GGA-PBEsol predicts that Cd3PbS4 (space group Cc, no. 9) has a formation energy of -0.53 eV per atom.